Simulation summary

When NiSeS (Imma) is calculated with r²SCAN+rVV10, the r2SCAN full-QHA average linear CTE at 300 K is 4.8 ppm/K and the percentage of the positive CTE contribution offset by negative-Grüneisen modes at 300 K (r2SCAN+vdW) is 4 %.

When KNaPb₂Mg₂In₂Se₈ (C2/m) is calculated with a learned potential, harmonic, on a structure that the potential relaxed and DFT didn't, the MLIP-predicted lowest ω_opt(Γ) (< 0 if imaginary) is 28 cm-1, the highest Γ-point phonon frequency without LO-TO splitting (machine-learning potential) is 272 cm-1, the MLIP-predicted frequency of the softest cell-doubling mode (negative for an unstable mode) is -31 cm-1, the frequency of the most unstable phonon mode with a machine-learned interatomic potential (negative, or 0 if all modes are stable) is -31 cm-1 and the MLIP maximum phonon frequency is 282 cm-1.

When Sn₃Se₂S (Pnma) is calculated with r²SCAN+rVV10, the rigidity modulus is 20 GPa and the Young's modulus of elasticity is 49 GPa.

When the aluminum vanadium tungsten oxide AlVWO₆ (P4₂nm) is calculated with r²SCAN+U, the volumetric mass density is 6.52 g cm⁻³ and the energy relative to competing phases is 4 meV/atom.